Simulation summary

[r²SCAN] As3 Cr2 In1 (#187): net spin moment = 0.00 μB/atom
[r²SCAN+U] Al2 Ni1 O5 (#12): net spin moment = 0.00 μB/atom
[r²SCAN+rVV10] Ti2WO7 (P1) (remark: the magnetic order is undecided): net spin moment = 0.00 μB/atom
[r²SCAN+rVV10] Ge1 Mo1 O5 (#60): net spin moment = 0.00 μB/atom
[r²SCAN] Ga1 In2 Mn1 Ti4 (#123): net spin moment = 0.00 μB/atom
[r²SCAN] Li5AlS4 (Pnma): net spin moment = 0.00 μB/atom
[r²SCAN] B20 NiSi: net spin moment = 0.00 μB/atom
[r²SCAN+rVV10] BiVSiO6 (P-6c2): net spin moment = 0.00 μB/atom
[r²SCAN] Bi1 Ca6 O8 (#225) (remark: the magnetic order is undecided): net spin moment = 0.03 μB/atom
[r²SCAN] Be1 C1 N2 (#36): net spin moment = 0.00 μB/atom
[r²SCAN] Cu2 O4 Zn3 (#121): net spin moment = 0.00 μB/atom
[r²SCAN+rVV10] As1 Cd2 F1 Se4 (#60): net spin moment = 0.00 μB/atom